Computed values

Lu-doped zinc-blende AlN (25% of cations replaced) (zero external stress, random alloy modelled by one Al₃₆Lu₁₂N₄₈ SQS) was studied in DFT-LDA (remark: the same calculation in HSE06 missed its lab check), where its theoretical VBM–CBM gap (counting any defect levels) equals 2.83 eV.
Within HSE06 on r²SCAN geometries, a Ga atom (bonded to 4 O and 1 H; to 4 O without the defect; 2.05 Å from the defect) at interstitial H (charge -1; as H on metal; nearest metals In at 1.8 Å, Ga at 2.1 Å, In at 2.3 Å, Ga at 3.3 Å and In at 3.4 Å) in indium gallium oxide (amorphous, 1 In per 1 Ga) (remark: such values missed their lab check; a learned potential made the glass; usually not the lowest form at this charge) is found to have a nuclear quadrupole coupling constant C_Q of ⁷¹Ga of -22.3 MHz.
The crystal surface cut parallel to the (6 5 1̄) plane of tantalum metal (space group Im3̄m) (miscut from (110), without reconstruction) was studied in LDA on rescaled PBEsol geometries (remark: not checked against measurements), where its work function φ equals 4.70 eV.
Within transition-state theory on ωB97M-V//r²SCAN+rVV10, the reaction O-[C3H9Si]* + Hf(NMe2)4 → O-Hf(NMe2)3* + [C3H9Si]NMe2 (Hf(NMe2)4 = tetrakis(dimethylamido)hafnium) at a full inhibitor layer of (dimethylamino)trimethylsilane (bound by SiMe3(NMe2) + H* → SiC3H9* + C2H7N; 3.9 per nm²), less one molecule per cell, on amorphous Ta2O5 with 4.7 OH per nm² (1.27 nm² cell, gas at 10 Pa) (remark: not checked against measurements; from a constrained structure, not a true saddle; one patch of a glass that a learned potential made; the slab has a lower form; with estimated vibrations) is found to have a log10[k(250 °C)/s⁻¹] for the adsorbed precursor state reacting of -6.8.
Within r2SCAN meta-GGA, an O atom (neighbours In at 2.04 Å (which has 5 O), In at 2.06 Å (4 O), In at 2.14 Å (4 O); 2.99 Å from the defect) at interstitial H (charge -1; as H on metal; nearest metals In at 1.7 Å, In at 3.0 Å, Ga at 3.2 Å, In at 3.3 Å and Zn at 3.6 Å) in amorphous InGaZnO4 of low density (4.75 g/cm³) (remark: such values missed their lab check; a learned potential made the glass; usually not the lowest form at this charge) is found to have an oxygen-17 quadrupolar coupling C_Q of 5.63 MHz and a quadrupolar asymmetry of 0.25.
Within HSE06 at r²SCAN's lattice, Be on Ga's site next to S on O's site in β-Ga2O3 (space group C2/m) (charge +3, at a 6-fold site of Ga and a 4-fold site of O, C1 but nearly Cs symmetry, local vibrational mode: the 2nd highest of 3, an asymmetric O-S-O stretch) (remark: its lab check passed, but had no case like this; the structure may be metastable in r2SCAN) is found to have a harmonic vibrational frequency of 940 1/cm.
the gas-phase ScBr₃···Si₂H₆ adduct formed prior to ligand exchange to ScHBr₂ and SiH₃SiH₂Br (singlet state) was studied in r²SCAN-D4//ωB97X-D3(BJ) (remark: not checked against measurements), where its enthalpy relative to the separated reactants at 298 K equals -47.5 kJ mol⁻¹.
copper interstitial in amorphous Al₂SiO₅ (in charge state +1, E_F = (E_VBM + E_CBM)/2, averaged over the most favourable site per cell) was studied in r²SCAN+rVV10 on r²SCAN geometries (remark: not checked against measurements; a learned potential made the glass), where its solution energy with bulk copper as the reference state equals 1.11 eV and its solution energy relative to an isolated Cu atom equals -3.03 eV.
Within rev-vdW-DF2//r²SCAN+rVV10, tetrakis(ethylmethylamido)hafnium adsorbed on a full inhibitor layer of acetic acid (bound by AcOH + NH2* → C2H3O2* + NH3; 4.3 per nm²) on amorphous Si₃N₄ with 4.3×10¹⁴ cm⁻² NH₂ and 4.3×10¹⁴ cm⁻² NH (1.16 nm² surface unit cell) (remark: not checked against measurements; crowded by its periodic images; one patch of a glass that a learned potential made; the slab has a lower form) is found to have a molecular E_ads, negative for exothermic adsorption of -0.85 eV.
gaseous HfCl4(NH3) (name: amminetetrachlorohafnium) was studied in CCSD(T)//ωB97X-D3(BJ) (remark: not checked against measurements), where its vertical ionization potential equals 11.19 eV, its IE_ad equals 10.14 eV, its vertical electron affinity (VEA) equals 0.14 eV, its AEA equals 0.75 eV and its anion vertical detachment energy equals 1.57 eV.
Within ωB97M(2) with measured sublimation enthalpies, the reaction Co(EtCp)2(g) → Co(s) + 5/3 cyclo[C(CHCH3)CHCHCHCH](g) + 7/6 C2H4(g) (remark: the same calculation in ωB97M-V missed its lab check) is found to have a reaction enthalpy at 298 K of 3.35 eV.
Within r²SCAN+rVV10, single Mo adatom on free-standing pristine graphene (adsorbed state, relaxed) (remark: this method missed its lab check) is found to have an atom–sheet distance, measured from the sheet's mid-plane of 2.59 angstrom.
Within rev-vdW-DF2//r²SCAN+rVV10, the reaction Hf(OiPr)4 → Hf(OiPr)3* + OiPr* (Hf(OiPr)4 = tetraisopropoxohafnium) on clean (111) facet of Cu (1.48 nm² surface unit cell) (remark: not checked against measurements) is found to have an energy of the adsorbed products relative to the separated reactants of -1.09 eV.
Within B2GP-PLYP-D3(BJ)//ωB97X-D3(BJ), the gas-phase electron-impact dissociative ionization SeHF + e⁻ → F⁺ + SeH + 2e⁻ (remark: not checked against measurements) is found to have a thermochemical threshold at 0 K of 20.56 eV.
O interstitial defect in amorphous In₂O₃ (O_a–O_b peroxo species when q = 0, r(O_a–In) = 2.13, 2.32 Å, r(O_b–In) = 2.18, 2.20, 2.47 Å) was studied in HSE06 (relaxed in HSE06) (remark: a learned potential made the glass; not checked against measurements, and a related check on crystals missed; the RPA puts such levels lower in energy; one site in one model), where its E_c − ε(0/2−) equals 1.00 eV.
wurtzite GaN with Sc on 16.7% of the cation sites ((0001) film at +3% biaxial strain, one quasi-random Ga40Sc8N48 cell, uniform polarization reversal through the layered hexagonal structure) was studied in HSE06 on r²SCAN+rVV10 geometries, where its theoretical VBM–CBM gap (at the transition state) equals 2.87 eV.
Within ωB97X-D3(BJ), the product complex of the gas-phase protolysis Rh(cod)Cp + CH3OH → Rh(CH3O)(cod) + CpH (singlet; cod: 1,5-cyclooctadiene) is found to have a H–C separation for the bond created by the reaction of 1.10 angstrom and a Mayer bond order of the new H–C bond made by the reaction of 0.92.
Tetrakis(dimethylamido)hafnium adsorbed on a full inhibitor layer of butylphosphonic acid (bound by BuPO3H2 + OH* → PC4H10O3* + H2O; 5.4 per nm²) on non-crystalline Al₂O₃ with 7.2 surface OH groups per square nanometer (1.11 nm² surface unit cell) was studied in HSE06-D3(BJ)//r²SCAN+rVV10 (remark: not checked against measurements; one patch of a glass that a learned potential made; the reference layer relaxed to a lower form; the slab has a lower form), where its molecular E_ads, negative for exothermic adsorption equals -0.66 eV.
Within r²SCAN ΔSCF on r²SCAN+rVV10 geometries, a surface Zr atom (bonded to 6 O, and to O of the adsorbate; 1.6 Å below the adsorbate-free surface's top heavy atom; one of 2 alike) beside intact adsorbed HCOOH on hydroxylated monoclinic ZrO2(-111), with 4.5 bridging OH per nm² (coverage 0.75 per nm²) (remark: its lab check passed, but had no case like this; its calibration, in a metal, may not carry over; at best metastable, as a reacted form is lower; a bond of the surface opens; less sure for a transition metal in a compound) is found to have an E_B(Zr 3d5/2) (adsorbate-free surface E_vac = 0, calibrated to one experimental line) of 186.31 eV.
Within optB88-vdW//r²SCAN+rVV10, the reaction WOCl4 → WCl4* + O* on clean (110) facet of W (1.13 nm² surface unit cell) (remark: not checked against measurements) is found to have an energy of the adsorbed products relative to the separated reactants of -5.59 eV.
the gas-phase reaction Be(OEt)2 → Be(OH)(OEt) + C2H4 was studied in ωB97M-V//PBE0-D3(BJ) (remark: not checked against measurements), where its reaction enthalpy ΔH_r at T = 298 K equals 50.6 kJ mol⁻¹, its free energy change ΔG for the reaction at 298 K, 1 bar equals 3 kJ mol⁻¹, its free energy change ΔG for the reaction at 500 K, 1 bar equals -33 kJ mol⁻¹ and its free energy change ΔG for the reaction at 700 K, 1 bar equals -69 kJ mol⁻¹.
Within optB88-vdW//rev-vdW-DF2, the reaction TiI4(g) + 4 SiHCl3(g) + 2 H2(g) → TiSi2(s) + 2 SiCl4(g) + 4 HCl(g) + 4 HI(g) (remark: this method missed its lab check, putting depositions too far uphill) is found to have a ΔE_rxn (electronic) of 6.52 eV, a Δ_rG at 200 °C, p_i = 1 bar for every gas of 4.63 eV, a Δ_rG at 300 °C, p_i = 1 bar for every gas of 4.28 eV and a Δ_rG at 400 °C, p_i = 1 bar for every gas of 3.93 eV.
Within PBE0-D3(BJ)/SMD//B3LYP-D4, aqueous Sn-O scission with H₂SO₄ as the etching species (Sn(OH)₃-OSn(OH)₃ cluster for SnO₂) (extra explicit H2O: 3, etchant: 1 mol/L, preassociated, pathway: metal binds incoming ligand first) (remark: this method missed its lab check; includes the metal's uptake of water; the metal may hold too few waters; forms with a further bridge, which can be much lower, were left out) is found to have a Gibbs free energy of the reactant complex relative to the separated reactants at 25 °C of -88.7 kJ mol⁻¹, a ΔG‡(TS1) vs. separated reactants (Sn–O formation, 25 °C) of -68.0 kJ mol⁻¹, a ΔG(INT1) at 25 °C relative to separated reactants (scissile bond intact, incoming non-water ligand coordinated to the metal) of -119.4 kJ mol⁻¹, a ΔG(IM2) relative to isolated reactants (bond unbroken, new metal-bound group other than H₂O, T = 25 °C) of -73.3 kJ mol⁻¹, a G(TS3, Sn-O breaking) − ΣG(isolated reactants) at 25 °C of -71.2 kJ mol⁻¹ and a Gibbs free energy of the product complex relative to the separated reactants at 25 °C of -78.8 kJ mol⁻¹.
interstitial H near the interface of SiO₂ on the polar faces of 4H-SiC (2.4 Å into the 4H-SiC from interface 2, the C face, (000-1), of 4H-SiC against SiO2, bonded to 1 C + 1 Si at charge +1, bonded to 1 C at charge -1) was studied in TASK (remark: one site in one model; shallow levels aren't counted), where its thermodynamically stable charge state with E_F at the 4H-SiC valence band maximum equals 0.00 e and its stable charge q for a Fermi energy at the 4H-SiC conduction-band edge equals -1 e.